According to hybrid DFT (HSE06), Ca on Ga's site next to a vacancy of N in wurtzite GaN [P63mc] (charge +1, spin 1/2, about Cs symmetry, nucleus: Ga with 4 N at 1.92 to 1.98 Å, 3.02 Å from the atom with the most spin, mean of 2 alike) (remark: rough, as it's sensitive to the k-mesh; the isotropic part lacks core polarization) has a gallium-69 contact hyperfine constant of 23.7 MHz and an axial hyperfine coupling constant b of ⁶⁹Ga (with A∥ = a + 2b) of 1.92 MHz.